| Compound | Theory | Remark | N-H bond length within the adsorbate [Å] |
|---|---|---|---|
| CH3C(CH)NH adsorbed on the Al/Ni-terminated NiAl(110) surface | rev-vdW-DF2 | - | 1.02 |
| Hf(NH2)Cl4 adsorbed on the Hf/N-terminated HfN(100) surface | rev-vdW-DF2 | the program warned about an electronic state | 1.03 |